Task: estimate the DFT-r2SCAN result for AlMgO4V (Imma).
Answer: magnetic moment per atom 0.00 Bohr magnetons per atom

Q: What does r²SCAN+rVV10 give for AsGa2In2O10Tl (P-1)?
A: The magnetic moment per atom is 0.00 Bohr magnetons per atom.

Task: estimate the DFT-r2SCAN result for BaNaO6SbZr (R-3).
Answer: magnetic moment per atom 0.00 Bohr magnetons per atom

Task: estimate the DFT-r2SCAN result for C2Cu10Ni5 (P3m1) (remark: the magnetic order is undecided).
Answer: magnetic moment per atom 0.18 Bohr magnetons per atom

Task: estimate the DFT-r2SCAN result for La5Ni2Si3 (Cmcm).
Answer: magnetic moment per atom 0.00 Bohr magnetons per atom

Task: estimate the DFT-r2SCAN result for Nb2Re3Ta2W (Pn-3m).
Answer: magnetic moment per atom 0.00 Bohr magnetons per atom

Task: estimate the DFT-PBEsol result for Ca5Ge10Y4 (Cmmm).
Answer: magnetic moment per atom 0.00 Bohr magnetons per atom

Task: estimate the r²SCAN+rVV10 result for AsBeSbSr2 (I4_122).
Answer: magnetic moment per atom 0.00 Bohr magnetons per atom

Task: estimate the DFT-r2SCAN result for Mg5IrPt5Zn (Imm2).
Answer: magnetic moment per atom 0.00 Bohr magnetons per atom

Q: What does DFT-HSE06 give for rhombohedral KNbO3 (R3m)?
A: The magnetic moment per atom is 0.00 Bohr magnetons per atom.

Q: What does DFT-r2SCAN give for O32Ti17 (Imm2) (remark: the magnetic order is undecided)?
A: The magnetic moment per atom is 0.01 Bohr magnetons per atom.

Q: What does r²SCAN+U give for NiO (P6_3/mmc)?
A: The magnetic moment per atom is 0.00 Bohr magnetons per atom.

Task: estimate the DFT-r2SCAN result for HfK3Lu3NO7Rb (Pmn2_1).
Answer: magnetic moment per atom 0.00 Bohr magnetons per atom

Task: estimate the DFT-r2SCAN result for ReV2 (P-3m1).
Answer: magnetic moment per atom 0.00 Bohr magnetons per atom

Task: estimate the DFT-r2SCAN result for O6ReTa (R3).
Answer: magnetic moment per atom 0.00 Bohr magnetons per atom

Q: What does DFT-r2SCAN give for Pt2As (P-62m)?
A: The magnetic moment per atom is 0.00 Bohr magnetons per atom.

Task: estimate the DFT-r2SCAN result for Er2Si4Ta2Ti (Pnma) (remark: 4f moments left out).
Answer: magnetic moment per atom 0.00 Bohr magnetons per atom

Task: estimate the DFT-r2SCAN result for LaPt3Al2 (P6/mmm).
Answer: magnetic moment per atom 0.00 Bohr magnetons per atom

Task: estimate the r²SCAN+rVV10 result for AsTe2TlZr2 (P-3m1).
Answer: magnetic moment per atom 0.00 Bohr magnetons per atom

Task: estimate the DFT-r2SCAN result for SnV16S24 (P-1).
Answer: magnetic moment per atom 0.00 Bohr magnetons per atom

Task: estimate the r²SCAN+D4 result for PtTe (R-3m).
Answer: magnetic moment per atom 0.00 Bohr magnetons per atom

Task: estimate the r²SCAN+rVV10 result for elpasolite Cl6Cs2LuNa (Fm-3m).
Answer: magnetic moment per atom 0.00 Bohr magnetons per atom

Task: estimate the r²SCAN+rVV10 result for NNaO3 (R-3).
Answer: magnetic moment per atom 0.00 Bohr magnetons per atom

Task: estimate the DFT-HSE06 result for BiS6Sc3 (Ia-3).
Answer: magnetic moment per atom 0.00 Bohr magnetons per atom